DFT (PBEsol) gives W (Im-3m) (in compression along [110], other stresses relaxed) a true compressive stress at 11.2% compression of 38.6 GPa, a true compressive stress at 12% compression of 38.5 GPa, a true compressive stress at 12.5% compression of 37.4 GPa, a true compressive stress at 13% compression of 35.4 GPa and a true compressive stress at 14% compression of 27.5 GPa.
HSE06 hybrid DFT gives the polar Pca2₁ phase of Hf0.5Zr0.5O2 with 3.12 cat.% Sr and compensating vacancies on 1.56% of O sites (fully relaxed (zero stress), one Zr16Hf15SrO63 SQS realization, single ferroelectric domain, Voigt axes 1 ∥ long lattice vector and 3 ∥ P counted from fluorite) (remark: not checked against measurements) a 33 component of the piezoelectric strain tensor d of -1.5 pm/V, a 31 component of the piezoelectric strain tensor d of -3.7 pm/V, a 32 component of the piezoelectric strain tensor d of -2.5 pm/V, a 15 component of the piezoelectric strain tensor d of -4.0 pm/V, a 24 component of the piezoelectric strain tensor d of 5.7 pm/V and a film piezoelectric modulus d33,f under substrate clamping, along c of -3.28 pm/V.
DFT (PBEsol) predicts that vacancies created by randomly removing N atoms in TiN (#225) (12% of N sites, equivalent to 5.8 per 100 total lattice sites) has an RMS atomic displacement from lattice sites of 0.05 Å and a largest principal strain against the perfect crystal at equal volume (in any cell, uncertain by up to 2 points) of 0.2 %.
LAK on r2SCAN geometries gives a Ga atom (bonded to 4 O at 1.83 to 1.90 Å) in amorphous InGaZnO4 (cooled at 270 K/ps) (defect-free, quenched sample 4) (remark: such values missed their lab check; a learned potential made the glass) a C_Q (e²qQ/h) of ⁷¹Ga of 11.9 MHz.
r2SCAN-D4//ωB97X-D3(BJ) predicts that the gas-phase dissociative electron attachment e⁻ + RuHCl → RuH⁻ + Cl (remark: not checked against measurements; a ground state's spin is unsure) has a minimum energy thermochemically required for the reaction at 0 K of 2.92 eV.
r2SCAN on r2SCAN+rVV10 geometries predicts that a surface Ru atom (bonded to 9 Ru, and to C of the adsorbate; 1.2 Å below the adsorbate-free surface's top heavy atom; one of 2 alike) beside reacted GaMe3 (split into CH3Ga (on Ru) and 2 × CH3 (on Ru)) on Ru(0001) with a quarter monolayer of atomic oxygen adsorbed at hcp hollows in a (2×2) arrangement (adsorbate coverage of 0.99 per nm²) (remark: other products may be lower) has a ground-state q_Bader(Ru) of 0.14 e and a Bader charge of Ru with the core hole (hole charge included) of -0.20 e.
a collision-limit estimate on PBE0-D3(BJ) predicts that the gas-phase reaction MoF5(hmds) → MoF5 + hmds (hmds: bis(trimethylsilyl)amido) (remark: not checked against measurements) has an upper bound on log10(k∞/s⁻¹) at 200 °C of -3.3, an upper bound on log10(k∞/s⁻¹) at 300 °C of 1.1 and an upper bound on log10(k∞/s⁻¹) at 400 °C of 4.1.
harmonic transition-state theory on r2SCAN+rVV10//rev-vdW-DF2 predicts that the fragmentation of adsorbed Ti(CH3)Br3 into TiBr3 and CH3 adspecies on Al-terminated Al3Ti(110) (remark: the same calculation in rev-vdW-DF2 missed its lab check on barriers; may include the slab's own magnetism; the program warned about an electronic state; a stray imaginary mode, so a lower structure may lie near; no saddle was found on the path) has a common logarithm of the rate constant of the back reaction in s⁻¹ per site, at 300 °C and unit coverages of 11.2.